Formula  Space group  System  Method  Result
BaIrO6Si  P312, No. 149  uniaxial [11-20] strain of +2%, laterally clamped  r2SCAN+rVV10  near-Fermi-level density of states (DOS, window half-width ≈ 0.2 eV) 0.207 states/eV per atom; spin polarization near EF 61.40 %; largest atomic spin magnetic moment 1.249 μB; strain-induced change in total energy 4.094 meV per atom; uniaxial stress (+ tensile, − compressive) 4.699 GPa
Cd3S4TeZn2  R3m, No. 160  -  Stillinger-Weber (force field)  lowest optical-branch frequency at the BZ center (negative for an imaginary mode) 45.27 cm^-1